Computed values

Dy3CuGeS7 (space group P63, no. 173) by r2SCAN → heat of formation -1.7 eV/atom
Zr2N2Se (space group P-3m1, no. 164) by r2SCAN+rVV10 → heat of formation -1.9 eV/atom
LiAgBr2 (lithium silver bromide) (space group P4/mmm, no. 123) by r2SCAN → heat of formation -1.1 eV/atom
Cs3Pb2F7 (space group Pc) by r2SCAN → heat of formation -2.7 eV/atom
RuP (space group F-43m) by r2SCAN → heat of formation -0.4 eV/atom
BaCO3 (space group Pmmn, no. 59) by r2SCAN → heat of formation -2.4 eV/atom; vs expt.: BaCO3 (Pnma): formation enthalpy -291 kcal/mol (298 K)
MgTi2CN2 (space group P63/mmc, no. 194) by r2SCAN → heat of formation -1.3 eV/atom
γ-GaSe (space group R3m, no. 160) by vdW-DF-cx → heat of formation -0.5 eV/atom; vs expt.: GaSe (phase not stated): formation enthalpy -38 kcal/mol (298 K)
Ge2SiO4(BO3) (space group P2, no. 3) by r2SCAN+rVV10 → heat of formation -2.2 eV/atom
Cs3SrCl5 (cesium strontium chloride) (space group Cm, no. 8) by PBEsol → heat of formation -2.1 eV/atom
CdSb2Br2 (space group R-3m, no. 166) by r2SCAN+rVV10 → heat of formation -0.6 eV/atom
K2Cd2GeAs (space group P4mm, no. 99) by r2SCAN → heat of formation -0.3 eV/atom
Bi4HgS2I2 (space group C2/m, no. 12) by r2SCAN+D4 → heat of formation -0.3 eV/atom
Mg3ZrHg5 (space group I4mm) by r2SCAN+rVV10 → heat of formation -0.2 eV/atom
CuIrO2 (copper iridium oxide) (space group R-3m, no. 166) by r2SCAN → heat of formation -0.6 eV/atom
Cs2BaHg2F4 (space group P-1) by r2SCAN+rVV10 → heat of formation -2.5 eV/atom
Rb3TlPb4O6 (rubidium thallium lead oxide) (space group R3, no. 146) by r2SCAN → heat of formation -1.3 eV/atom
Na3HS (space group Pm-3m, no. 221) by rev-vdW-DF2 → heat of formation -0.7 eV/atom
Ga2TaN2 (gallium tantalum nitride) (space group P63/mmc, no. 194) by r2SCAN+rVV10 → heat of formation -0.5 eV/atom
Be3AlN3 (beryllium aluminum nitride) (space group R3m, no. 160) by r2SCAN → heat of formation -1.3 eV/atom
GaSiAsP2 (space group Pnma, no. 62) by r2SCAN → heat of formation -0.3 eV/atom
Na2MgSnTe4 (sodium magnesium tin telluride) (space group I-42m, no. 121) by r2SCAN+rVV10 → heat of formation -0.8 eV/atom
BaZnO2 (barium zinc oxide) (space group Cmcm, no. 63) by r2SCAN → heat of formation -2.1 eV/atom
K2PbO3 (potassium lead oxide) (space group Cmc21, no. 36) by r2SCAN → heat of formation -1.4 eV/atom